Simulation summary

compound	space group	functional	result
half-Heusler NiSbZr	-	r2SCAN meta-GGA	nearest neighbours (Ni–Sb) 2.65 Å; nearest neighbours (Zr–Ni) 2.65 Å
Ge2InLa2	Pbam, No. 55	r2SCAN meta-GGA	nearest neighbours (Ge–Ge) 2.53 Å; nearest neighbours (In–Ge) 3.05 Å; nearest neighbours (La–Ge) 3.12 Å
Ir2Pt3	R-3m, No. 166	r2SCAN meta-GGA	nearest neighbours (Ir–Ir) 2.65 Å; nearest neighbours (Pt–Pt) 2.76 Å
Ir5RuSc6	Cmmm, No. 65	r2SCAN meta-GGA	nearest neighbours (Sc–Ru) 2.76 Å; nearest neighbours (Sc–Ir) 2.77 Å
Ag3CrI2F6	C2/m	r2SCAN+U	nearest neighbours (Cr–F) 1.86 Å; nearest neighbours (Ag–F) 2.36 Å; nearest neighbours (Ag–I) 2.69 Å
Li2Ni5O10	C2/m, No. 12	r2SCAN+U	nearest neighbours (Ni–O) 1.83 Å; nearest neighbours (Li–O) 2.05 Å
Ta4Ti2W	P-1, No. 2	r2SCAN meta-GGA	nearest neighbours (Ti–W) 2.71 Å; nearest neighbours (Ta–W) 2.77 Å
Br5CaCsK2	Immm, No. 71	r2SCAN+rVV10	nearest neighbours (Ca–Br) 2.73 Å; nearest neighbours (K–Br) 3.21 Å; nearest neighbours (Cs–Br) 3.95 Å
C3Si3Ti4W2	C2/c, No. 15	r2SCAN meta-GGA	nearest neighbours (W–C) 2.06 Å; nearest neighbours (Ti–C) 2.11 Å; nearest neighbours (W–Si) 2.59 Å
AsBaRb	Pnma, No. 62	r2SCAN+rVV10	nearest neighbours (Ba–As) 3.25 Å; nearest neighbours (Rb–As) 3.55 Å
N3O2Zr8	C2/m, No. 12	r2SCAN meta-GGA	nearest neighbours (Zr–N) 2.26 Å; nearest neighbours (Zr–O) 2.27 Å
P4TaV	Cm, No. 8	r2SCAN meta-GGA	nearest neighbours (P–P) 2.21 Å; nearest neighbours (V–P) 2.44 Å; nearest neighbours (Ta–P) 2.56 Å
Al2Bi6Ca5	Pbam, No. 55	r2SCAN+rVV10	nearest neighbours (Al–Bi) 2.76 Å; nearest neighbours (Ca–Bi) 3.19 Å
CoGaNbRu	F-43m, No. 216	r2SCAN meta-GGA	nearest neighbours (Co–Ga) 2.63 Å; nearest neighbours (Nb–Co) 2.63 Å; nearest neighbours (Ru–Ga) 2.63 Å
Br12InRb4Sb	P4/mmm, No. 123	r2SCAN+rVV10	nearest neighbours (Sb–Br) 2.57 Å; nearest neighbours (In–Br) 2.67 Å; nearest neighbours (Rb–Br) 3.56 Å
BK3N2	R-3c, No. 167	r2SCAN meta-GGA	nearest neighbours (B–N) 1.35 Å; nearest neighbours (K–N) 2.86 Å
BCoMn	Fmmm, No. 69	r2SCAN meta-GGA	nearest neighbours (B–B) 2.10 Å; nearest neighbours (Co–B) 2.16 Å; nearest neighbours (Mn–B) 2.20 Å
Ag2CaZn10	Fmmm, No. 69	r2SCAN meta-GGA	nearest neighbours (Zn–Zn) 2.55 Å; nearest neighbours (Ag–Zn) 2.64 Å; nearest neighbours (Ca–Zn) 3.16 Å
AsBrCd	P2_1/m, No. 11	r2SCAN+rVV10	nearest neighbours (As–As) 2.49 Å; nearest neighbours (Cd–As) 2.59 Å; nearest neighbours (Cd–Br) 2.64 Å
Ge4Hf2Ni4Sc	Immm, No. 71	r2SCAN meta-GGA	nearest neighbours (Ni–Ge) 2.38 Å; nearest neighbours (Sc–Ge) 2.74 Å; nearest neighbours (Hf–Ni) 2.81 Å
Ir2Si2U	I4/mmm, No. 139	r2SCAN meta-GGA	nearest neighbours (Si–Si) 2.39 Å; nearest neighbours (Ir–Si) 2.41 Å; nearest neighbours (U–Si) 3.11 Å
HgI6In2Np	R3, No. 146	r2SCAN+U	nearest neighbours (Np–I) 3.00 Å; nearest neighbours (In–I) 3.44 Å; nearest neighbours (Hg–In) 3.50 Å
CaCu	R-3m	r2SCAN+rVV10	nearest neighbours (Cu–Cu) 2.38 Å; nearest neighbours (Ca–Cu) 3.02 Å
cubic Ca2Ge	-	r2SCAN meta-GGA	nearest neighbours (Ca–Ge) 3.11 Å
Br2Hg3Te2	I2_13, No. 199	r2SCAN+rVV10	nearest neighbours (Hg–Te) 2.70 Å; nearest neighbours (Hg–Br) 3.07 Å
AuHfMoTi	P4mm, No. 99	r2SCAN meta-GGA	nearest neighbours (Ti–Mo) 2.72 Å; nearest neighbours (Hf–Mo) 2.83 Å; nearest neighbours (Ti–Au) 2.87 Å
ZrIn5	P4/mmm	r2SCAN meta-GGA	nearest neighbours (Zr–In) 3.12 Å; nearest neighbours (In–In) 3.18 Å
C8H8FNO2	P2_1/c, No. 14	r2SCAN+rVV10	nearest neighbours (H–N) 1.04 Å; nearest neighbours (C–H) 1.08 Å; nearest neighbours (C–O) 1.25 Å; nearest neighbours (C–F) 1.35 Å; nearest neighbours (C–C) 1.38 Å
Co9Ta2V	P4/mmm, No. 123	r2SCAN meta-GGA	nearest neighbours (Co–Co) 2.46 Å; nearest neighbours (V–Co) 2.46 Å; nearest neighbours (Ta–Co) 2.54 Å
CuY6Zn5	Cmmm, No. 65	r2SCAN meta-GGA	nearest neighbours (Y–Cu) 3.04 Å; nearest neighbours (Y–Zn) 3.05 Å
ordered VW0.5Mo0.5	P4/mmm, No. 123	r2SCAN meta-GGA	nearest neighbours (V–Mo) 2.65 Å; nearest neighbours (V–W) 2.65 Å
In6MgNi6	Immm, No. 71	r2SCAN meta-GGA	nearest neighbours (Ni–Ni) 2.62 Å; nearest neighbours (Ni–In) 2.65 Å; nearest neighbours (Mg–In) 2.80 Å